{"formula": "ScInS3", "sg": "Cmc21", "case": "(010)-oriented surface", "xc": "DFT-r2SCAN", "surface energy [J/m²]": 0.04}
{"formula": "Au3(BN4O12)(NO2)4(NO3)12", "sg": "P-1", "case": "(10-2)-oriented surface", "xc": "r²SCAN+rVV10", "remark": "perhaps lowered by a distortion", "surface energy [J/m²]": 0.17}
{"formula": "YRh3", "sg": "P63/mmc", "case": "(10-11)-oriented surface", "xc": "r²SCAN+rVV10", "surface energy [J/m²]": 2.31}
{"formula": "MgNb2O6", "sg": "P42/mnm", "case": "(101)-oriented surface", "xc": "r²SCAN+rVV10", "surface energy [J/m²]": 1.43}